DFT results

crystal, symmetry, case, theory, remark, ²⁷Al Fermi contact coupling A_iso [MHz], b(²⁷Al) = (A∥ − A_iso)/2 [MHz]
alpha-Al2O3, R-3c, "Pd on Al's site, charge -1, spin 1, about C3 symmetry, nucleus: Al with 6 O at 1.89 to 1.95 Å, 2.68 Å from the atom with the most spin", PBEsol on HSE06 geometries, the isotropic part lacks core polarization, -3.52, 0.66
wurtzite aluminum nitride, P63mc, "titanium–hafnium defect pair (Ti(Al)–Hf(Al)), charge +1, spin 1/2, about Cs symmetry, nucleus: Al with 4 N at 1.88 to 1.93 Å, 2.99 Å from the atom with the most spin", PBEsol on HSE06 geometries, the isotropic part lacks core polarization, 28.9, 1.03